Computed values

At the r²SCAN+D3(BJ) level, a neutral Hg antisite on the Se site (next to 1 Hg and 3 Zn) in Hg3 Se2 Te2 Zn1 (R3m, #160) (32-atom host supercell, chemical potentials taken from the elemental phases) shows an energy of formation of 2.56 eV.
According to r2SCAN, Fe3 Ni1 Pt2 (100) (C2/m, #12) (t_film = 12.8 Å) has a γ_surf of 1.53 J/m2.
At the PBEsol+SOC level, H1 Li1 Nd2 O3 (010) (Immm, #71) (t_film = 3.6 Å) shows a largest atomic spin magnetic moment of 2.805 μ_B and a magnitude of the largest atomic orbital magnetic moment of 1.768 μ_B.
At the r2SCAN level, Al1 O1 Ti3 (110) (Cmcm, #63) (t_film = 8.7 Å) shows an average DOS within approximately ±0.2 eV of the Fermi level of 0.912 states/eV per atom.
According to v2-sregTM, Al3 Ga2 Pt1 Sc3 (10-10) (P-62m, #189) (t_film = 17.3 Å) has an average DOS within approximately ±0.2 eV of the Fermi level of 0.473 states/eV per atom.
According to r2SCAN, a neutral vacant Fe site in Fe3 Ir1 Sc2 (R-3m, #166) (24-atom host supercell) has an average DOS within approximately ±0.4 eV of the Fermi level of 0.645 states/eV per atom, a spin polarisation of the electronic states near the Fermi level of -34.72 %, a M_tot per cell of 23.77 μ_B and a largest atomic spin magnetic moment of 2.813 μ_B.
According to HSE12s, a neutral vacant O site (site 1 of 2) in Ba2 Bi1 Cu1 O6 (I4/mmm, #139) (40-atom host supercell) (remark: doubtful: the moment doesn't fit the electron count, so bands are partly filled on this k-mesh) has a theoretical HOMO-LUMO gap of 0.000 eV, a M_tot per cell of 1.75 μ_B and a largest atomic spin magnetic moment of 0.723 μ_B.
At the r²SCAN+rVV10 level, a Sb-on-Ge substitution in B1 Fe6 Ge2 (P-62m, #189) (on 1 of 6 sublattice sites) shows an average DOS within approximately ±0.4 eV of the Fermi level of 0.463 states/eV per atom, a spin polarisation of the electronic states near the Fermi level of -59.39 %, a M_tot per cell of 40.82 μ_B and a largest atomic spin magnetic moment of 2.567 μ_B.
According to HSE06, Ag1 Sc2 Si2 (P4/mbm, #127) has an average DOS within approximately ±0.4 eV of the Fermi level of 0.374 states/eV per atom.
At the r2SCAN level, neutral B in an interstitial position in Ca6 In1 O8 (Fm-3m, #225) (30-atom host supercell, chemical potentials taken from the elemental phases) shows an energy of formation of -5.12 eV.
According to PBEsol, Co2 In1 Y1 (Pmma, #51) has a lattice parameter along the a axis of 4.956 Å, a lattice parameter b of 3.941 Å, a c of 7.053 Å, a theoretical density of 7.753 g cm⁻³, an average nearest-neighbor distance of 2.529 Å and a minimum interatomic distance of 2.410 Å.
According to LDA, a 2D sheet of Al1 Se1 (P6_3mc, #186) (2L) has an electron affinity χ of 4.21 eV.
At the r²SCAN+D3(BJ) level, a Te-on-I substitution in Br2 I1 Zr1 (Ama2, #40) (on 1 of 8 sublattice sites) (remark: doubtful: the cells may differ in a second way, such as a distortion that only some of them made, so their differences needn't come from the stated change) shows a lattice parameter along the a axis of 6.336 Å and an atomic volume change ΔΩ/Ω0 of 0.000 %.
At the HSE06 level, Al2 O5 Si1 (Cmcm, #63) shows an electron effective mass m* of 0.40 m_0.
According to rev-vdW-DF2, B substituting for C in NaCN4H3O (Pmma) (1 in 4) has a M_tot per cell of 1 μ_B and a largest atomic spin magnetic moment of 0.144 μ_B.
According to vdW-DF2, a neutral Pt antisite on the Al site (11-fold site) in Al3 Pt2 (P-3m1, #164) (platinum-rich, 45 atoms/cell) has an energy of formation of -0.53 eV.
At the AM05 level, Cd1 Se1 (Fm-3m, #225) shows an average DOS within approximately ±0.4 eV of the Fermi level of 0.335 states/eV per atom.
At the HSE06 level, InGa3AlP5 (Imm2) shows an electron effective mass m* of 0.34 m_0.
According to HISS, La3 S4 (I-43d, #220) (remark: doubtful: the average over energy may be far from the value at the Fermi level itself, and can even change the other way) has an average DOS within approximately ±0.4 eV of the Fermi level of 0.572 states/eV per atom.
At the PBEsol level, a neutral vacant Mo site (site 6 of 6) in Mo14 Nb1 Ti1 (Cmmm, #65) (32-atom host supercell) shows an average DOS within approximately ±0.4 eV of the Fermi level of 0.643 states/eV per atom.
According to HSE06, Al1 Au1 Ta2 (100) (I4/mmm, #139) (t_film = 9.7 Å) has a work function φ of 4.23 eV.
According to MACE-MPA-0 (machine-learned potential), Y2TaNbSe8 (C2) has an isotropic shear modulus μ (Hill approximation) of 10.29 GPa, a polycrystalline Young's modulus (Hill) of 28.85 GPa, a highest Gamma-point phonon wavenumber of the calculated cell of 208.9 cm^-1, a formation energy referenced to the C2/c phases of YNbSe4 and YTaSe4 of 1.695 meV/atom, a Hill-averaged Poisson ratio of 0.402 and a polycrystalline longitudinal elastic wave velocity vl of 3.255 km s⁻¹.
At the PBEsol level, Ba2 O6 Pb1 Sc1 (Fm-3m, #225) shows an average DOS within approximately ±0.4 eV of the Fermi level of 0.719 states/eV per atom.
At the HSE06 level, a neutral vacant Sb site in N1 Pt1 Sb1 Sr2 (P4/mmm, #123) (30-atom host supercell) shows an average DOS within approximately ±0.4 eV of the Fermi level of 0.207 states/eV per atom.